At the transition-state theory on optB88-vdW//r2SCAN+rVV10 level, the reaction HfCl4 → HfCl3* + Cl* at a full inhibitor layer of diethyl disulfide (bound by Et2S2 → 2 C2H5S*; 2.7 per nm²), less one molecule per cell, on clean (110) facet of W (1.48 nm² supercell, gas pressure 10 Pa) (remark: not checked against measurements; from a constrained structure, not a true saddle; the inhibitors move aside, over an unknown barrier; the rate leaves out the wait in a deeper state, so may be far too fast; the top may be a constrained point on the way into the layer; with estimated vibrations) shows a Arrhenius activation energy of the reaction from the adsorbed state (250 °C) of 0.05 eV, a log10 of the rate constant of the reaction from the adsorbed state in s⁻¹ (250 °C) of 11.6, a log10 of the reverse rate constant in s⁻¹ (250 °C) of -1.8 and a log10 of the reaction probability per collision (250 °C) of -0.1.
According to HSE06 on r2SCAN geometries, an O atom (bonded to 2 Ga and 2 Zn; 2.83 Å from the defect) at an O vacancy (charge 0; the missing O was bonded to 1 Ga and 3 Zn; nearest metals Ga at 1.6 Å, Zn at 1.8 Å, Zn at 2.5 Å, Zn at 2.7 Å and Ga at 3.6 Å) in amorphous gallium zinc oxide with an atomic Ga:Zn ratio of 1:1 (remark: such values missed their lab check; a learned potential made the glass) has a quadrupole coupling C_Q of ¹⁷O of 3.72 MHz.
At the rev-vdW-DF2 with spin-orbit coupling level, a 5-layer stack of MoS2 in AbA CaC AbA BcB CaC stacking (site order: bottom to top, uppercase = anion) (remark: not checked against measurements) shows a calculated band gap of 0.89 eV.
At the HSE06 level, a manganese substitutional on gallium (MnGa) in α-GaN (charge -1, spin 5/2, about C3v symmetry, nucleus: N with 4 Ga at 1.95 to 1.96 Å, 3.23 Å from the atom with the most spin) shows a principal ¹⁴N hyperfine value (smallest in size) of 0.36 MHz, a principal ¹⁴N hyperfine value (middle in size) of 0.36 MHz, a principal ¹⁴N hyperfine value (largest in size) of 0.94 MHz and a core-polarization part of the isotropic ¹⁴N hyperfine coupling of -0.04 MHz.
According to rev-vdW-DF2//r2SCAN+rVV10, an inhibitor layer of N,N-dimethylaniline (bound by PhNMe2 → PhNMe2*) on amorphous Al2O3 with 7.2×10¹⁴ OH/cm² (1.11 nm² surface unit cell) (remark: r2SCAN+rVV10 missed its lab check on layers' densities and losses; another form might fill its gaps; one patch of a glass that a learned potential made; the slab has a lower form; this layer may not form) has a reaction energy per added molecule (from 0 to 0.9 per nm²) of -1.26 eV.
At the r2SCAN+rVV10 level, calcium and tantalum co-doped AlN, hexagonal BN-like polymorph with planarity enforced, 4.17% and 2.08% of cation sites respectively (0 GPa, Al45Ca2TaN48 quasirandom supercell, single configuration) (remark: not checked against measurements) shows a lattice constant a of 3.326 Å and a lattice constant c of 4.184 Å.
According to scalar-relativistic r2SCAN, the Be + Cd system (two neutral atoms in free space) (lowest-energy electronic solution found) has a highest occupied orbital energy (0.4 Å apart) of -5.28 eV, a highest occupied orbital energy (0.45 Å apart) of -5.40 eV, a highest occupied orbital energy (0.5 Å apart) of -5.50 eV, a highest occupied orbital energy (0.6 Å apart) of -5.55 eV, a highest occupied orbital energy (0.7 Å apart) of -5.06 eV and a highest occupied orbital energy (0.8 Å apart) of -4.50 eV.
At the optB88-vdW//rev-vdW-DF2 level, H atom transfer from adsorbed AlHI to the Al-terminated Al3Ta(110) surface, leaving AlI* (remark: the same calculation in rev-vdW-DF2 missed its lab check; the top lies below the separated reactants or products) shows an activation barrier from the adsorbed reactant of 0.51 eV.
At the PBEsol on rescaled r2SCAN geometries level, vacancy-trapped fluorine in Cu in Fm-3m (F coordination: 12 Cu, incl. E_f(vacancy), F source: HF, H2 released) (remark: not checked against measurements; it has a very soft mode at the vacancy, so its vibrations are rough) shows a solution energy (with zero-point energy from r2SCAN) of 2.34 eV.
At the r2SCAN-D4//ωB97X-D3(BJ) level, the gas-phase dissociative electron attachment e⁻ + Si(nPr)F2 → SiF2 + nPr⁻ (remark: not checked against measurements) shows a thermochemical threshold energy at 0 K of 1.97 eV.
At the ωB97X-D3(BJ) level, the gas-phase oxidative addition Pt(acac)2 + HCl → PtH(acac)2Cl (acac: acetylacetonate) (remark: a species has a lower, rearranged form) shows a reaction entropy at 298 K and 1 bar of -133.9 J/(mol K) and a zero-point contribution to the reaction enthalpy of 10.8 kJ/mol.
At the r2SCAN level, an O atom (neighbours Ga at 1.77 Å (which has 3 O), Ga at 1.78 Å (4 O); 2.85 Å from the defect) at an O vacancy holding two H (charge +1; as H2; the missing O was bonded to 1 In and 2 Ga; nearest metals Ga at 1.9 Å, Ga at 2.2 Å, In at 2.4 Å, Ga at 3.3 Å and Ga at 3.6 Å) in amorphous indium gallium oxide with an atomic In:Ga ratio of 1:5 (remark: not checked against measurements; a learned potential made the glass; this form is never the stable one in HSE06) shows an isotropic ¹⁷O hyperfine coupling of -27.7 MHz, a principal ¹⁷O hyperfine value (smallest in size) of -12.8 MHz, a principal ¹⁷O hyperfine value (middle in size) of -13.7 MHz and a principal ¹⁷O hyperfine value (largest in size) of -56.5 MHz.
According to B2GP-PLYP-D3(BJ)//ωB97X-D3(BJ), the gas-phase dissociation AlMe2(NCO) → AlMe(NCO) + CH3 (remark: not checked against measurements) has a bond dissociation energy at 0 K of 3.50 eV.
At the ωB97M-V/SMD//B3LYP-D4 with no outer waters level, aqueous [Cr(C2H4NO2)(H2O)4]²⁺ (octahedral, quartet, ligand bound by 1 amine N and 1 carboxyl O; ligand, in any protonation state: glycinate) shows an intrinsic atomic orbital charge on Cr of 1.56 e, an intrinsic atomic orbital charge on the glycinate ligand of -0.36 e, a mean intrinsic atomic orbital charge per water ligand of 0.20 e, an intrinsic atomic orbital charge on the most positive H of 0.452 e and a spin population on Cr of 2.97.
According to harmonic transition-state theory on rev-vdW-DF2, the reaction RhO(Cp)* → RhO* + (Cp)* on Rh(111) (remark: this method missed its lab check on barriers; DFT didn't follow the whole path) has a log10 of the forward rate constant in s⁻¹ (200 °C) of 4.6, a log10 of the forward rate constant in s⁻¹ (300 °C) of 5.9, a log10 of the forward rate constant in s⁻¹ (400 °C) of 6.9 and a log10 of the backward rate constant in s⁻¹ (300 °C, per site at unit coverages) of 6.9.
According to scalar-relativistic PBE0, an isolated pair of neutral Sr and Hf atoms (lowest electronic state found, classical scattering by the repulsive part of the potential, by centre-of-mass energy) (remark: not checked against measurements) has a momentum-transfer cross section (at 100 eV) of 5.10 Å², a momentum-transfer cross section (at 300 eV) of 3.23 Å², a momentum-transfer cross section (at 1000 eV) of 1.81 Å² and a momentum-transfer cross section (at 3000 eV) of 1.01 Å².
At the rev-vdW-DF2 level, NH3 on O-precovered Ru(0001) (7.9 O/nm²) (1.02 nm² surface supercell) (remark: this method missed its lab check on clean surfaces) shows an adsorption energy (negative if bound) of -1.44 eV and a change in adsorption energy from the clean surface (positive if weaker) of -0.25 eV.
According to HISS, a stack of HfO2/SiO2 on Si(001) (interface 4, the lower (001) face of Si against SiO2) (remark: one small model of the interface; the same calculation in HSE06 missed its lab check) has a valence band offset (VBM of Si less that of amorphous SiO2) of 4.29 eV and a conduction band offset (CBM of amorphous SiO2 less that of Si) of 2.84 eV.
According to HSE06 on r2SCAN geometries, a Zn atom (bonded to 4 O; 3.73 Å from the defect) at an O vacancy (charge +2; the missing O was bonded to 2 Ga and 3 Zn; nearest metals Zn at 2.1 Å, Ga at 2.2 Å, Zn at 2.4 Å, Zn at 2.4 Å and Ga at 2.8 Å) in low-density amorphous InGaZnO4 (5.53 g/cm³) (remark: such values missed their lab check; a learned potential made the glass; includes a lasting rearrangement of the glass; the sign means little, as η is near 1) has a quadrupole coupling C_Q of ⁶⁷Zn of -17.5 MHz.
According to ωB97M-V//ωB97X-D3(BJ), the ligand redistribution VOCl3(g) + Al(CH3)3(g) → VO(CH3)Cl2(g) + Al(CH3)2Cl(g) (remark: not checked against measurements) has an activation enthalpy at 298 K (from separated reactants, singlet path) of -31.3 kJ/mol.
According to ωB97M-V//r2SCAN+rVV10, the reaction Si-H* + aniline → Si-NHPh* + H2 on Si(110) slab with one H adsorbed on each Si atom of the top layer (1.25 nm² surface unit cell) (remark: not checked against measurements) has a reaction energy (from the separated reactants to the adsorbed products) of -0.50 eV, a reaction energy (from the separated reactants to the separated products) of -0.42 eV and a desorption energy of the gaseous product of 0.07 eV.
At the rev-vdW-DF2 with spin-orbit coupling level, 2L GaS in the parallel AbbA BccB structure (sites labeled bottom to top, uppercase for anions, carriers induced equally by top and bottom gates, Fermi-Dirac occupations at 300 K, frozen geometry, potential in the vacuum above minus that below, each extrapolated to midway between the highest and lowest atoms) (remark: the same calculation in r2SCAN+rVV10 missed its lab check) shows an electrostatic potential step with 3×10¹³ holes per cm² of -10.4 mV, an electrostatic potential step with 1×10¹³ holes per cm² of -13.9 mV, an electrostatic potential step with 0.3×10¹³ holes per cm² of -15.7 mV, an electrostatic potential step with no carriers of -16.6 mV, an electrostatic potential step with 0.3×10¹³ electrons per cm² of -13.1 mV and an electrostatic potential step with 1×10¹³ electrons per cm² of -7.2 mV.
According to r2SCAN+rVV10, a surface O atom (bonded to 3 Hf, and to Hf of the adsorbate; 1.3 Å below the adsorbate-free surface's top heavy atom) beside the adsorbed product of the step O-H* + HfCp(NMe2)3 → O-Hf(NMe2)3* + CpH on surface-hydroxylated m-HfO2(-111) (2.3 OH_t and 2.3 OH_br per nm²) (adsorbed at an areal density of 0.76/nm²) (remark: the product may have lower forms) has a shortest bond length O-Hf of 2.20 Å, a longest bond length O-Hf of 2.28 Å and a bond length O-Hf (to the adsorbate) of 2.19 Å.
At the optB88-vdW//rev-vdW-DF2 level, Ni adlayer on the Si-terminated NiSi2(111) surface (1.15 nm² surface supercell) (remark: not checked against measurements; the surface itself rearranges; lies above a mixture of thinner and denser layers in rev-vdW-DF2) shows a mean formation energy per adsorbate (7.8 per nm², against Ni(s)) of -0.23 eV and a mean formation energy per adsorbate (10.4 per nm², against Ni(s)) of -0.28 eV.